Computed values

When ordered CaHf0.5Zr0.5N2 (space group I-4m2) is calculated with HSE06, the calculated bandgap is 1.00 eV.
When VRu3C (space group Pm-3m) is calculated with time-dependent r²SCAN, the energy loss at the strongest EEL peak by time-dependent density functional theory is 27.7 eV.
We ran r²SCAN+rVV10 on scheelite-type hafnium germanate (temperature: 300) and found that its highest principal lattice thermal conductivity (LTC) at 300 K from an r2SCAN phonon BTE calculation is 14.38 W/m·K, its directionally averaged lattice thermal conductivity κ_l at 300 K for a monoisotopic composition (Peierls–Boltzmann equation, r2SCAN) is 13.20 W/m·K, its 4-phonon to total scattering rate ratio for heat-carrying modes (phonon BTE, r2SCAN, 300 K) is 2.0 %, its phonon mean free path at 50% cumulative lattice thermal conductivity at 300 K (BTE, r2SCAN) is 59.9 nm, its κ_lat along the a axis at 300 K from the phonon Boltzmann equation in r2SCAN is 14.38 W/m·K and its phonon thermal conductivity along b at 300 K from r²SCAN Boltzmann transport calculations is 14.38 W/m·K.
We ran r²SCAN on Li3Ti4O8 (space group R-3m) and found that its largest local moment is 0.54 μB, its μ_0M_s is 0.00 T, its spin polarization ratio at the Fermi energy (absolute value) is 0.00 % and its E(lowest non-FM order) − E(FM) is -14 meV per magnetic atom.
We ran HSE06 on CsTa3O8 (space group R-3m) and found that its formation energy is -2.82 eV atom⁻¹.
We ran r²SCAN on a (11-2)-oriented BaSbTe3 surface (space group P2_1/c) (remark: perhaps lowered by a distortion) and found that its surface energy is 0.18 J/m^2.
We ran r²SCAN on CuIrO2 (space group R-3m) and found that its mass density is 9.78 g/cc, its energy above the convex hull of competing phases is 179 meV/atom and its cohesive energy E_c is 4.74 eV atom⁻¹.
We ran r²SCAN+rVV10 on TlGe2Te3 (space group P-31m) and found that its volume is 33.3 Å^3/atom.
We ran r²SCAN on CaZn2Al2Ge2 (space group P-3m1) and found that its K_0 is 64 GPa.
When MgGa4Al3 (space group P4/mmm) is calculated with r²SCAN, from the Fermi surface, the mean plasma frequency is 10.58 eV.
We ran r²SCAN+rVV10 on BaSbF5 (space group Pbcm) and found that its total magnetic moment per atom is 0.00 μ_B/atom.
When wurtzite-derived orthorhombic zinc tin nitride (space group Pna2_1) is calculated with r²SCAN+rVV10, the volume is 13.4 Å^3/atom.
When MgBe3Te4 (space group Pmn2_1) (carriers: holes) is calculated with PBEsol, with the gap widened to HSE06's, the optical dielectric constant ε_∞ with the gap opened to match HSE06 is 6.3 and the static relative permittivity ε_r with the bandgap opened to match HSE06 is 8.1.
When a (210)-oriented LaRu3C surface (space group Pm-3m) is calculated with r²SCAN+rVV10, the work function φ is 3.72 eV.
We ran G₀W₀@r²SCAN (with r²SCAN's spin-orbit coupling added) on CsBa2GeO4F (space group I4/mcm) and found that its calculated min. direct gap (G0W0, incl. SOC) is 6.92 eV and its calculated energy difference between the lowest direct and fundamental quasiparticle gaps (G₀W₀ including spin–orbit coupling) is 0.33 eV.
We ran r²SCAN+rVV10 on ZnIn2SnN4 (space group Pmn2_1) (temperature: 300, grain: 20) and found that its lattice thermal conductivity along [001] at 300 K obtained by solving the BTE with r2SCAN force constants is 49.23 W/m·K.
When BaWO3F2 (space group Ama2) is calculated with HSE06, the calculated bandgap is 5.54 eV.
When CaGe4Se5 (space group P1) is calculated with r²SCAN+rVV10, the total magnetic moment per atom is 0.00 μ_B/atom.
We ran GGA-PBEsol on the (112) surface of La4Bi2Sb (space group I-42d) and found that its surface energy is 0.91 J/m^2.
When cubic tin dioxide (space group Pa-3) is calculated with r²SCAN+rVV10, the formation energy is -1.87 eV atom⁻¹. Experimentally, SnO2 (tetragonal, P42/mnm) has a formation enthalpy of -577.6 kJ/mol (298.15 K).
When Sc2Hg2O (space group Fd-3m) is calculated with GGA-PBEsol, the formation energy is -1.44 eV atom⁻¹.
When LaAsSe (space group Pnma) is calculated with r²SCAN+rVV10, the volume is 25.5 Å^3/atom.
When Mg2SeS (space group P-4m2) is calculated with Boltzmann equation in r²SCAN, the κ_L anisotropy (max/min) at 300 K from the r²SCAN phonon BTE is 1.29, the smallest eigenvalue of the κ_L tensor at 300 K (r2SCAN-BTE) is 17.15 W/m·K, the mean phonon Γ/ω (r2SCAN, 300 K) is 0.7 % and the lattice thermal conductivity (κ_xx + κ_yy + κ_zz)/3 at 300 K (r2SCAN, BTE) is 20.44 W/m·K.
We ran ensemble Monte Carlo (on r²SCAN's valleys corrected by HSE06) on AgGa3As2S2 (space group Pmc2_1) (bands: hse06, direction: fastest, kelvin: 300, field: 100, length: 50) and found that its maximum electron drift velocity is 1.93 10⁷ cm/s, its field required for 90% of maximum electron velocity is 12 kV/cm, its field E_peak of maximum electron drift velocity is 17 kV/cm, its electron velocity roll-off from the peak field E_p to 2E_p is 28 %, its electron drift velocity under an applied field of 100 kV/cm is 0.99 10⁷ cm/s and its average energy per electron in an electric field of 100 kV/cm is 0.723 eV.
We ran r²SCAN+U on a (11-2)-oriented La2MnHfO6 surface (space group P2_1/c) and found that its surface energy is 1.17 J/m^2.
When CsRbInSb2 (space group Cmcm) is calculated with r²SCAN+rVV10, the highest principal lattice thermal conductivity (LTC) at 300 K from an r2SCAN phonon BTE calculation is 0.54 W/m·K.
We ran r²SCAN on LiNi3 (space group Imm2) and found that its elastic shear modulus is 64 GPa and its elastic modulus is 168 GPa.
When magnesium iodide (space group P4_2/mnm) is calculated with r²SCAN, the total magnetic moment per atom is 0.00 μ_B/atom.
We ran r²SCAN+U on FeAl2(PO4)3 (space group P-1) and found that its largest local moment is 4.00 μB, its μ_0M_s is 0.00 T and its E(lowest non-FM order) − E(FM) is -4 meV per magnetic atom.
When WO3 (space group R3c) is calculated with HSE06, the calculated smallest valence-to-conduction band separation at the same k-point is 3.53 eV. In experiments on WO3 (P21/c), the smallest direct gap is 3.5 eV (direct optical gap, photoelectrochemical).
We ran HSE06 on Li3Hf4Ni4In3Sn (space group R3m) and found that its total magnetic moment per atom is 0.00 μ_B/atom.
When Hg8Mo3O13 (space group P2/c) is calculated with HSE06, the calculated bandgap is 1.98 eV.